Simulation summary

At the LAK on r2SCAN geometries level, an O atom (bonded to 1 Ga and 2 Zn at 1.86 to 1.94 Å) in a-InGaZnO4 (low density, 4.75 g/cc) (quenched sample no. 5, free of defects) (remark: such values missed their lab check; a learned potential made the glass) shows a ¹⁷O quadrupole coupling constant (C_Q) of 3.09 MHz.